First-principles data

## cerium indium sulfide (Ce3InS6) (space group P21212)
HSE06 results
computed Eg (direct): 1.80 eV

## Nb-Cr-Mn compound Nb2CrMn (space group P4/mmm)
r²SCAN results
magnetic moment per atom: 0.18 μB per atom